compound & system & method & remark & ¹⁷O C_Q [MHz] \\
\hline
amorphous In-Ga-Zn oxide (In:Ga:Zn = 3:2:1) & O atom (bonded to 3 In and 1 Ga; 3.56 Å from the defect) at interstitial H (charge +1; as a hydroxyl; nearest metals Ga at 2.5 Å, In at 2.6 Å, In at 2.7 Å, In at 2.8 Å and In at 2.8 Å) & HSE06 on r2SCAN geometries & such values missed their lab check; a learned potential made the glass & 3.21 \\